Simulation summary

InPbClI2, atomically thin sheet
functional: r²SCAN
electron affinity: 3.3 eV